Computed values

harmonic transition-state theory on rev-vdW-DF2 gives the reaction Rh(C2H4)2(Cp)* → Rh(C2H4)(Cp)* + C2H4* on Rh(111) precovered with 5.1 O per nm² (supercell area of 1.57 nm²) (remark: this method missed its lab check on clean surfaces' barriers; only an estimate, as no saddle converged; may be too fast, as any rise to the separated fragments isn't counted) a log10 of the forward rate constant in s⁻¹ at 200 °C of -0.5, a log10 of the forward rate constant in s⁻¹ at 300 °C of 2.2 and a log10 of the forward rate constant in s⁻¹ at 400 °C of 4.1. harmonic transition-state theory on rev-vdW-DF2 gives the reaction Ir(Cp)* + O* → Ir(cyclo[CCHCHCHCH])* + OH* on Ir(100) (remark: this method missed its lab check on barriers) a log10 of the forward rate constant in s⁻¹ at 200 °C, per site at unit coverages of -1.7, a log10 of the forward rate constant in s⁻¹ at 300 °C, per site at unit coverages of 0.7 and a log10 of the forward rate constant in s⁻¹ at 400 °C, per site at unit coverages of 2.4. harmonic transition-state theory on r2SCAN+rVV10//rev-vdW-DF2 gives the reaction Ru(C2H5)Cp(CO)2* → Ru(CH3CH)Cp(CO)2* + H* on Ru(0001) precovered with 10.1 O per nm² (supercell area of 1.59 nm²) (remark: the same calculation in rev-vdW-DF2 missed its lab check on clean surfaces' barriers; the barrier may be too high, as the path starts above the reactants' lowest state; may be too fast, as any rise to the separated fragments isn't counted) a log10 of the forward rate constant in s⁻¹ at 200 °C of 0.2, a log10 of the forward rate constant in s⁻¹ at 300 °C of 2.4 and a log10 of the forward rate constant in s⁻¹ at 400 °C of 3.9. harmonic transition-state theory on rev-vdW-DF2 predicts that the bond-breaking step CH3CH2I* → C2H5* + iodine adatom on molybdenum (110) with a preadsorbed N(CH3)2 density of 4.5 nm⁻² (supercell area of 1.12 nm²) (remark: this method missed its lab check on clean surfaces' barriers; the program warned about an electronic state; the layer rearranges into a higher form than its reference, and a lower one may exist; the barrier may be too low, as DFT didn't follow the whole path) has a log10 of the forward rate constant in s⁻¹ at 200 °C of 12.9, a log10 of the forward rate constant in s⁻¹ at 300 °C of 12.9 and a log10 of the forward rate constant in s⁻¹ at 400 °C of 13.0.